compound; case; method; remark; result
NH₂/NH-bearing a-Si₃N₄ in a rearranged geometry after 2.6 NH₂ → Br substitutions per nm²; 1.16 nm² cell; HSE06//r2SCAN+rVV10; one patch of a glass that a learned potential made; "energy of the highest occupied electronic state in the slab's upper half, with the vacuum level at zero -6.63 eV; lowest unoccupied eigenvalue of the upper half of the slab, aligned to the vacuum level -1.20 eV"
the gas-phase reaction SnCl2 + NH3 → SnCl(NH2) + HCl; -; CCSD(T)//PBE0-D3(BJ); not checked against measurements; enthalpy of reaction at 298 K 75.1 kJ mol⁻¹
the reaction Al(N(CH3)2)2(EtCp)* → Al(N(CH3)2)(EtCp)* + N(CH3)2* on Al/Co-terminated CoAl(110); -; harmonic transition-state theory on rev-vdW-DF2; this method missed its lab check on barriers; "log₁₀ of the forward rate constant kf (s⁻¹) at 200 °C 2.5; log₁₀ of the forward rate constant kf (s⁻¹) at 300 °C 4.2; log₁₀ of the forward rate constant kf (s⁻¹) at 400 °C 5.4; lg(k_rev/s⁻¹) at 300 °C, site-normalised, unit coverages 3.0; log10 of the reaction probability per gas-surface collision at 300 °C 0.0"
vapor-phase oxidative addition (OA) step Ir(CH₂CHCH₂)(CO)₃ + SiH₂Cl₂ → Ir(CH₂CHCH₂)(SiH₂Cl)Cl(CO)₃; -; ωB97X-D3(BJ); -; "ΔS‡ (298 K, 1 bar, singlet path, vs. separated reactants) -171.4 J/(mol K); ZPE correction to the singlet barrier height measured from the isolated reactants 1.0 kJ mol⁻¹"